Calculations on a two-dimensional structure of Bi2Sb4Se3Te6 in Cm (2 monolayers) with HSE12s (remark: doubtful) yield a CBM depth below vacuum of 4.49 eV.
With BEEF-vdW, we obtain for a S_Se center (site 1 of 3) in Sc6SbSe5 in C2/m (site fraction 1/20) a near-Fermi-level density of states (DOS, window half-width ≈ 0.4 eV) of 0.583 states/eV per atom.
With PET-OMat-S (machine-learned potential), we obtain for ordered GeS0.5Se0.25Te0.25 in R3m a volume per atom of 23.6 Å^3/atom.
Calculations on a (10-10)-oriented surface of Y3IrAg2 in P-3m1 (17.1 Å thick film) with DFT-PBEsol yield a work function of 3.35 eV.
With rVV10, we obtain for a neutral v_Se center in As3Se2 in R-3m (arsenic-rich, 35 atoms/cell) an energy of formation of -0.11 eV.
With DFT-PBEsol, we obtain for the (100) surface of Ba3Pb5 in Cmcm (11.1 Å film) a surface energy of 0.54 J m-2.
Calculations on a Ti_W center (site 2 of 2) in gamma-WO3 (site fraction 1/8) with DFT-PBEsol (remark: doubtful: the moment doesn't fit the electron count, so bands are partly filled on this k-mesh) yield a calculated largest energy gap near the Fermi level of 1.214 eV and a calculated energy of the lowest unoccupied state relative to the highest occupied state of 0.000 eV. When undoped WO3 (P21/c) is measured, the band gap is 2.7 eV.
With DFT-PBEsol, we obtain for a (0 1 0)-oriented surface of Ag2Cr2SiS6 in C2/m (5.1 Å thick film) (remark: not the ground state) a work function of 4.89 eV.
Calculations on an Ag_Pb center in Cs2PbCrCl6 in I4/m (site fraction 1/4) with AM05 yield a near-Fermi-level density of states (DOS, window half-width ≈ 0.4 eV) of 0.182 states/eV per atom, a DOS spin polarization near E_F of 100 %, a net spin magnetization integrated over the cell of 15 μ_B and a largest local magnetic moment (spin contribution) of 3.406 μ_B.
Calculations on Cr substituting for Mo (site 1 of 2) in ZrV3Mo2N6 in P3m1 (25% Cr) with HSEsol yield a near-Fermi-level density of states (DOS, window half-width ≈ 0.4 eV) of 0.354 states/eV per atom.
Calculations on a (1 0 0)-oriented surface of Pb3Sn2Se5 in Immm (8.5 Å thick film) with DFT-HSE06 yield a mean nearest-neighbour distance of 2.785 Å, a film thickness measured between the outermost atomic centers of 6.690 Å and a shortest interatomic distance of 2.723 Å.
With DFT-PBEsol, we obtain for a Bi_Se center (site 2 of 2) in ordered Cd0.5Zn0.5Se0.5Te0.5 in I212121 (site fraction 1/8) (remark: doubtful) a net spin magnetization integrated over the cell of 0.190 μ_B and a largest local magnetic moment (spin contribution) of 0.040 μ_B.
Calculations on La2PtPd2 in Immm with rev-vdW-DF2 (remark: doubtful: it includes the strain energy of another functional's geometry) yield a formation energy of -0.87 eV per atom.
Calculations on a (1 0 0)-oriented surface of Pt3Pd7 in C2/m (20.6 Å thick film) with HSEsol (remark: doubtful: it includes the strain energy of another functional's geometry) yield a surface energy of 2.06 J m-2.
With DFT-PBEsol, we obtain for Rb2AgLiTe2 in P-4m2 a calculated VBM–CBM gap of 1.19 eV.
Calculations on PuRh3 in Pm-3m with HISS yield a near-Fermi-level density of states (DOS, window half-width ≈ 0.4 eV) of 1.519 states/eV per atom.
With PET-MAD-S 1.6 (machine-learned potential), we obtain for a (0 1 0)-oriented surface of CsGeTaS5 in P-1 (13.2 Å thick film) a surface energy of 0.26 J m-2.
Calculations on Tl6Cd2BiSb in Pm with DFT-HSE06 (remark: doubtful: the cell and its end members may not have kept one structure) yield a Tl3CdBi–Tl3CdSb mixing energy (P21/m endmembers as reference) of 0.124 meV atom⁻¹.
Calculations on Hg3STe2 in Imm2 with r²SCAN+rVV10 (remark: doubtful: it includes the strain energy of another functional's geometry) yield a formation energy of -0.16 eV per atom.
Calculations on the (11-20) surface of Mg2NiO3 in P-3m1 (7.5 Å film) with DFT-HSE06 yield a surface energy of 2.30 J m-2.
Calculations on a two-dimensional structure of LuH2Br in R-3m (1L) with PET-OMAD-S+D3(BJ) (machine-learned potential) yield an energy of cleavage of 0.48 J m-2.
Calculations on a (0001) film of Cu3Si (about 8 Å thick) with rVV10 (remark: doubtful: the k-mesh, or the interpolation on it, may be too coarse) yield a work function of 4.93 eV.
With DFT-r2SCAN, we obtain for a neutral As_In center (site 4 of 4) in In6PAs5 in R3 (48-atom supercell) a net spin magnetization integrated over the cell of 0.000 μ_B and a largest local magnetic moment (spin contribution) of 0.000 μ_B.
Calculations on the (100) surface of Pb2Sn2SeTe3 in C2/m (21.8 Å film) with DFT (LDA) yield an E_vac − E_VBM of 4.89 eV.